| compound | space group | method | remark | result | measured |
|---|---|---|---|---|---|
| YPd4Ag | F-43m | r2SCAN | - | mean Bader charge (Y) 1.83 e; mean Bader charge (Pd) -0.43 e; mean Bader charge (Ag) -0.10 e | - |
| Na2CeCo3F12 | R-3m | r²SCAN+U shifted to the HSE06 gap | - | refractive index at long wavelengths 1.47; electronic permittivity 2.16; refractive index at 589 nm 1.49; birefringence at long wavelengths 0.011; birefringence at 589 nm 0.016; onset of direct absorption at 1 per μm 2.92 eV | - |
| Pd5PtAu2 | Pbam, #55 | r2SCAN | - | interband ε2 (3 eV) 9.0; interband ε2 (5 eV) 4.7 | - |
| Ba3CaIr2O9 | P-3m1, #164 | r2SCAN | - | plasma frequency 1.86 eV; rms Fermi velocity 3.38 ×10⁵ m/s; resistivity times mean free path 49.0 ×10⁻¹⁶ Ω m²; lowest plasma frequency 0.07 eV; highest plasma frequency 2.28 eV; resistivity times mean free path along best axis 32.7 ×10⁻¹⁶ Ω m² | - |
| CsCrSnSe4 | Pm, #6 | r²SCAN+rVV10 | - | sizes of spin moments (with spin-orbit coupling, Cr) 2.91 μB | - |
| CrRhAs | P-62m, #189 | r2SCAN | - | colour CIELAB (L*) 76; colour CIELAB (a*) -1; colour CIELAB (b*) 3; colour CIELAB (C*) 3 | - |
| ZrNbSi | Pnma | r2SCAN | - | interband ε2 (3 eV) 14; interband ε2 (5 eV) 8.7 | - |
| MgFePd2 | P4/mmm, #123 | r2SCAN | - | colour CIELAB (L*) 84; colour CIELAB (a*) 0.00; colour CIELAB (b*) 10; colour CIELAB (C*) 10 | - |
| YCu6O8 | Fm-3m, #225 | r2SCAN | - | net moment 0.1 μB per atom | - |
| ZnBe3O4 | I-42m | r²SCAN shifted to the HSE06 gap | - | refractive index at 589 nm (across c) 1.77; refractive index at 589 nm (along c) 1.76 | - |
| V8Zn2C3N3 | P-3m1 | r2SCAN | - | net moment 0.0 μB per atom | - |
| NdPt3 | Pm-3m, #221 | r2SCAN | - | shear modulus 63.2 GPa; Young's modulus 169 GPa; Poisson ratio 0.33; density 16.6 g/cm³; hydrostatic bulk modulus 170 GPa; universal anisotropy index 0.29 | - |
| Sr4GeP4 | P42/nmc, #137 | r²SCAN+rVV10 | - | mean Bader charge (Sr) 1.44 e; mean Bader charge (Ge) 0.50 e; mean Bader charge (P) -1.56 e | - |
| T′-La2CuO4 | I4/mmm | HSE06 | - | sizes of the largest moments within atomic spheres (Cu) 0.65 μB | La2CuO4 (Cmce): ordered moment = 0.48 μB (for Cu) |
| Ra2CePtO6 | Fm-3m, #225 | r2SCAN | - | volume 15 Å³ per atom | - |
| RbAg2AuSe2 | Pnnm, #58 | r²SCAN+rVV10 | - | calculated least direct gap 1.19 eV; calculated band gap with spin-orbit coupling 0.58 eV | - |
| Ba2RhAgIn6 | P-3m1, #164 | r2SCAN | - | electrons per atom (filled shells, Ba 5p) 5.9; band centre from the Fermi level (filled shells, Ba 5p) -13.78 eV; electrons per atom (filled shells, Rh 4d) 8.5; band centre from the Fermi level (filled shells, Rh 4d) -2.27 eV; electrons per atom (filled shells, Ag 4d) 9.7; band centre from the Fermi level (filled shells, Ag 4d) -5.12 eV | - |
| Cs3Na2CuAs2 | P63/mmc, #194 | r²SCAN+rVV10 | - | hole mass (in the ab plane) 4.8 m_e; hole mass (along c) 1.0 m_e | - |
| YAgP2S6 | P-31c, #163 | r²SCAN+rVV10 shifted to the HSE06 gap | - | onset of direct absorption at 1 per μm 3.24 eV; calculated onset above band gap 0.10 eV; onset of direct absorption at 10 per μm 3.84 eV; direct absorption at 589 nm 0.00 per μm; efficiency of an ideal solar cell 0.5 μm thick by direct absorption 2.5 % | - |
| C20H12F4N2 | P21/c | r²SCAN+rVV10 | - | energy of formation -0.2 eV per atom | - |
| K2BiSbS4 | P2/m, #10 | r²SCAN+rVV10 | - | hole mass (along b) 0.99 m_e; hole mass (at 2° from a) 1.7 m_e; hole mass (at 2° from the normal to the ab plane) 27 m_e | - |
| K3CeF8 | Pm-3m, #221 | r2SCAN | - | states at the Fermi level 0.81 per eV per atom | - |
| Zr2MnFe3 | P63/mmc, #194 | r2SCAN | metallic, and in good metals electrons carry most of the heat | bulk over shear modulus 1.63; longitudinal sound speed 5.63 km/s; transverse sound speed 3.27 km/s; mean sound speed 3.63 km/s; Debye temperature 436 K; minimum lattice thermal conductivity 1.1 W/(m K) | - |
| Ca3GeSi2O9 | P-1, #2 | HSE06 | - | calculated least direct gap 6.41 eV; calculated band gap with spin-orbit coupling 6.26 eV | - |
| EuBe3O4 | P-62c, #190 | r²SCAN+U | - | Curie temperature 3.1 K; mean field temperature 4.0 K; Curie Weiss temperature 4.0 K; magnon bandwidth 0.41 meV; spin wave stiffness 1.1 meV Å²; exchange stiffness 0.04 pJ/m | - |
| Cs4PuS4 | I-42m, #121 | r²SCAN+rVV10 | - | electron density of states mass 30 m_e; effective density of conduction states at 300 K 4.2e+21 per cm³; distance to the next conduction band of its spin 0.00 eV; hole mass 17 m_e; hole density of states mass 11 m_e; effective density of valence states at 300 K 9.5e+20 per cm³ | - |
| AgIn5S8 | C2, #5 | HSE06 | - | calculated least direct gap 1.60 eV; calculated band gap with spin-orbit coupling 1.60 eV | AgIn5S8 (Fd-3m): band gap = 1.8 eV (300 K) |
| CoAt2 | I-42d, #122 | r²SCAN+rVV10 | - | nearest neighbours (Co–At) 2.67 Å | - |
| LaMoN3 | P4mm, #99 | r2SCAN | - | mean Bader basin volume (La) 18.7 Å³; mean Bader basin volume (Mo) 10.0 Å³; mean Bader basin volume (N) 13.2 Å³ | - |
| MgRuSi | I4mm, #107 | r2SCAN | - | permittivity at 633 nm (ε1) 12; permittivity at 633 nm (ε2) 23 | - |
| BaAg3In4 | P4/mmm, #123 | r2SCAN | - | permittivity at 633 nm (ε1) -16; permittivity at 633 nm (ε2) 10 | - |
| Li3Y2USe6 | C2/m, #12 | HSE06 | - | calculated least direct gap 1.05 eV | - |